[r2SCAN] ScIn(BO3)2 in R-3, (10-17) surface: surface formation energy = 1.19 J/m2
[r2SCAN] PtCuBe2 (1 1 0) in P21: surface formation energy = 1.67 J/m2
[r²SCAN+rVV10] K7AsTeS (10-10) in P63mc: surface formation energy = 0.24 J/m2
[r2SCAN] Sr3La3Sc3Ge2SiO18 (01-13) in P3: surface formation energy = 1.25 J/m2